| formula | case | functional | remark | result |
|---|---|---|---|---|
| an extra Y atom in phosphosilicate glass with one P to eight Si | charge +3, Fermi level at mid-gap, mean over cells' lowest sites | r2SCAN | not checked against measurements; the glass is a bond-switching model | incorporation energy with respect to bulk Y -0.59 eV; dissolution energy with respect to a free Y atom -4.70 eV |
| amorphous Y2Si2O7 | reaction Y-O + NH3 → Y-NH2 + H-O of one molecule with one Y-O bond, at one 2.3 Å bond picked as typical, with the attacked Y bonded to 7 O, and the leaving O to 4 Y at angles of 98°, 105° and 125° to the bond | PBE0-D3(BJ) on r2SCAN+rVV10 geometries | a learned potential made the glass | calculated supercell bandgap at the Γ point prior to insertion of the molecule 6.87 eV; calculated zone-centre energy gap of the cell before the neighbouring molecule reacts 6.67 eV |